a-Ge39S28Se33; r²SCAN with HSE06's shift (remark: a learned potential made the glass); refractive index at 1550 nm 2.588
amorphous Ge23In12Se65; r²SCAN with HSE06's shift (remark: a learned potential made the glass); refractive index at 1550 nm 2.514
amorphous Ge21Sn9Se65Te5; r²SCAN with HSE06's shift (remark: a learned potential made the glass); refractive index at 1550 nm 2.727
amorphous Si28Ga10Se62; r²SCAN with HSE06's shift (remark: a learned potential made the glass); refractive index at 1550 nm 2.298
a-As19S31Sb50; r²SCAN with HSE06's shift (remark: a learned potential made the glass); refractive index at 1550 nm 4.368
amorphous Ge34Te40Se26; r²SCAN with HSE06's shift (remark: a learned potential made the glass); refractive index at 1550 nm 3.599
a-Ge14Sb16Se53Te17; r²SCAN with HSE06's shift (remark: a learned potential made the glass); refractive index at 1550 nm 3.118
a-Ge38S38Te24; r²SCAN with HSE06's shift (remark: a learned potential made the glass); refractive index at 1550 nm 3.035